{"formula": "amorphous SiO2 slab bearing 1.4 free OH groups per square nanometer", "case": "one impact of a neutral 25 eV Xe atom, incident along the normal, on a line that passes 0.34 Å from O 0.6 Å below the top and 1.46 Å from Si 1.2 Å below the top, slab at 0 K, depths below the host's highest atom, negative above it", "xc": "r2SCAN molecular dynamics", "remark": "the total energy wasn't well conserved; one trajectory, not a mean; a learned potential made the glass", "slab KE at t = 64.3 fs [eV]": 6.55, "slab KE at t = 85.3 fs [eV]": 5.31, "slab KE at t = 176.8 fs [eV]": 5.70, "slab KE at t = 295.3 fs [eV]": 8.53, "slab KE at t = 416.8 fs [eV]": 6.49, "slab KE at t = 578.8 fs [eV]": 4.32}
{"formula": "rearranged form of amorphous Si3N4 with F and NH", "case": "one impact of a neutral 25 eV He atom, incident along the normal, aimed at a point 0.1 Å from the highest Si atom, on a line that passes 0.69 Å from F 0.6 Å above the top and 0.10 Å from Si 0.8 Å below the top, slab at 0 K, depths below the host's highest atom, negative above it", "xc": "r2SCAN molecular dynamics", "remark": "one trajectory, not a mean; a learned potential made the glass", "slab KE at t = 11 fs [eV]": 4.63, "slab KE at t = 13.3 fs [eV]": 4.76, "slab KE at t = 23.9 fs [eV]": 8.82, "slab KE at t = 36.4 fs [eV]": 6.68, "slab KE at t = 44.9 fs [eV]": 5.59, "slab KE at t = 56.1 fs [eV]": 4.28}
{"formula": "unpassivated a-Al2O3", "case": "one impact of a neutral 25 eV Ar atom, incident along the normal, aimed at a point 0.1 Å from the highest atom, which is O, on a line that passes 0.10 Å from O at the top and 1.49 Å from Al 0.5 Å below the top, slab at 0 K, depths below the host's highest atom, negative above it", "xc": "r2SCAN molecular dynamics", "remark": "the total energy wasn't well conserved; one trajectory, not a mean; a learned potential made the glass", "slab KE at t = 1.2 fs [eV]": 0.00, "slab KE at t = 7.1 fs [eV]": 0.00, "slab KE at t = 13.1 fs [eV]": 0.08, "slab KE at t = 19.8 fs [eV]": 3.30, "slab KE at t = 21.4 fs [eV]": 5.51, "slab KE at t = 31.9 fs [eV]": 14.17}
{"formula": "Si(111), with one H on each top Si atom, after 5.2 exchanges per nm² of H for F", "case": "one impact of a neutral 50 eV Ar atom, incident along the normal, on a line that passes 1.28 Å from F 1.6 Å above the top and 1.25 Å from Si 0.1 Å below the top, slab at 0 K, depths below the host's highest atom, negative above it", "xc": "r2SCAN molecular dynamics", "remark": "one trajectory, not a mean", "slab KE at t = 27.3 fs [eV]": 9.00, "slab KE at t = 32.3 fs [eV]": 8.58, "slab KE at t = 60.4 fs [eV]": 13.11, "slab KE at t = 130.7 fs [eV]": 11.18, "slab KE at t = 351.2 fs [eV]": 9.68, "slab KE at t = 553.8 fs [eV]": 7.87}
{"formula": "bare monoclinic HfO2(-111) slab", "case": "one impact of a neutral 25 eV Br atom, incident along the normal, aimed at a point 0.1 Å from the highest Hf atom, on a line that passes 1.69 Å from O at the top and 0.10 Å from Hf 0.9 Å below the top, slab at 0 K, depths below the host's highest atom, negative above it", "xc": "r2SCAN molecular dynamics", "remark": "the total energy wasn't well conserved; one trajectory, not a mean", "slab KE at t = 1.2 fs [eV]": 0.00, "slab KE at t = 9.2 fs [eV]": 0.00, "slab KE at t = 17.3 fs [eV]": 0.01, "slab KE at t = 25.3 fs [eV]": 0.05, "slab KE at t = 33.5 fs [eV]": 0.23, "slab KE at t = 42.8 fs [eV]": 5.77}
{"formula": "pristine (100) facet of TiN", "case": "one impact of a neutral 25 eV Kr atom, incident along the normal, on a line that passes 1.08 Å from N at the top and 1.12 Å from Ti 0.2 Å below the top, slab at 0 K, depths below the host's highest atom, negative above it", "xc": "r2SCAN molecular dynamics", "remark": "one trajectory, not a mean", "slab KE at t = 1.3 fs [eV]": 0.00, "slab KE at t = 9.8 fs [eV]": 0.00, "slab KE at t = 18.4 fs [eV]": 0.00, "slab KE at t = 27.1 fs [eV]": 0.07, "slab KE at t = 36.4 fs [eV]": 1.24, "slab KE at t = 43.3 fs [eV]": 4.42}
{"formula": "bare Ru(0001) slab", "case": "one impact of a neutral 50 eV Ar atom, incident along the normal, on a line that passes 1.49 Å from Ru at the top and 1.54 Å from Ru at the top, slab at 0 K, depths below the host's highest atom, negative above it", "xc": "r2SCAN molecular dynamics", "remark": "one trajectory, not a mean", "slab KE at t = 29 fs [eV]": 10.08, "slab KE at t = 86 fs [eV]": 17.35, "slab KE at t = 155.6 fs [eV]": 13.68, "slab KE at t = 220.6 fs [eV]": 14.26, "slab KE at t = 261.3 fs [eV]": 15.40, "slab KE at t = 303.7 fs [eV]": 14.01}
{"formula": "Mo(110), with half a layer of O in threefold hollows (2×1)", "case": "one impact of a neutral 50 eV Ar atom, incident along the normal, aimed at a point 0.1 Å from the highest atom, which is O, on a line that passes 0.10 Å from O 1.1 Å above the top and 1.65 Å from Mo at the top, slab at 0 K, depths below the host's highest atom, negative above it", "xc": "r2SCAN molecular dynamics", "remark": "one trajectory, not a mean", "slab KE at t = 0.8 fs [eV]": 0.00, "slab KE at t = 5 fs [eV]": 0.00, "slab KE at t = 9.2 fs [eV]": 0.03, "slab KE at t = 13.6 fs [eV]": 1.05, "slab KE at t = 17.7 fs [eV]": 7.05, "slab KE at t = 20 fs [eV]": 15.27}
{"formula": "monolayer of WSe2", "case": "one impact of a neutral 25 eV Xe atom, incident along the normal, aimed at a point 0.1 Å from the highest W atom, on a line that passes 1.84 Å from Se at the top and 1.87 Å from Se at the top, slab at 0 K, depths below the host's highest atom, negative above it", "xc": "r2SCAN molecular dynamics", "remark": "one trajectory, not a mean", "slab KE at t = 1.3 fs [eV]": 0.00, "slab KE at t = 11.6 fs [eV]": 0.00, "slab KE at t = 22.3 fs [eV]": 0.01, "slab KE at t = 33.5 fs [eV]": 0.11, "slab KE at t = 46.2 fs [eV]": 1.32, "slab KE at t = 52.7 fs [eV]": 3.03}
{"formula": "bare W(100) slab", "case": "one impact of a neutral 25 eV He atom, incident along the normal, on a line that passes 1.86 Å from W at the top and 1.91 Å from W at the top, slab at 0 K, depths below the host's highest atom, negative above it", "xc": "r2SCAN molecular dynamics", "remark": "one trajectory, not a mean", "slab KE at t = 0.4 fs [eV]": 0.00, "slab KE at t = 2.3 fs [eV]": 0.00, "slab KE at t = 4.1 fs [eV]": 0.00, "slab KE at t = 6 fs [eV]": 0.00, "slab KE at t = 8 fs [eV]": 0.00, "slab KE at t = 10 fs [eV]": 0.01}